Calculated properties

| Crystal | Space group | System | Method | Remark | Result |
|---|---|---|---|---|---|
| Bi1 Sb1 Se3 | - | 2D sheet, +1.2% biaxial strain in its plane | LDA | doubtful | E_vac − E_VBM 6.01 eV |
| Ir2 O8 Ru1 Ti1 | #35 | +1.6% uniaxial strain along [010] | PBE | - | average DOS within approximately ±0.4 eV of the Fermi level 0.507 states/eV per atom; strain energy 3.056 meV atom⁻¹; stress along the uniaxial loading direction (positive for tension) 5.793 GPa |
| Se8 W3 Zr1 | #25 | +1% uniaxial strain along [001] | r²SCAN+rVV10 | - | theoretical VBM–CBM gap 0.00 eV |
| Al3 Ni1 Pt1 | #156 | -1.5% biaxial strain in the (11-20) plane | PET-OMat-S (machine-learned potential) | - | volume 14.8 Å3/atom |